{"compound": "(0001) face of ruthenium with 25% of its hcp hollows filled by oxygen in a 2×2 superstructure", "system": "C atom (bonded to 2 H, N and C; one of 2 alike) of intact adsorbed SiH3(NEt2), adsorbate coverage of 0.99 per nm²", "method": "PBEsol ΔSCF on r2SCAN+rVV10 geometries", "remark": "not checked against measurements; at best metastable, as a reacted form is lower; the hole is probably overscreened in this small cell", "core-level C 1s binding-energy shift (relative to C bonded to 2 H, N and C in gaseous SiH3(NEt2), after adding the adsorbate-free surface's work function) [eV]": -0.51}
{"compound": "amorphous In-Ga-Zn oxide (In:Ga:Zn = 1:4:1)", "system": "O atom (neighbours Ga at 1.84 Å (which has 4 O), Ga at 1.88 Å (5 O), Zn at 1.94 Å (5 O); 2.48 Å from the defect) at interstitial H (charge -1; as H on metal; nearest metals Ga at 1.7 Å, Ga at 1.8 Å, Ga at 2.7 Å, Ga at 2.9 Å and Zn at 3.2 Å)", "method": "HSE06 on r2SCAN geometries", "remark": "such values missed their lab check; a learned potential made the glass; usually not the lowest form at this charge", "¹⁷O C_Q [MHz]": 5.57, "quadrupolar asymmetry parameter ηQ": 0.65}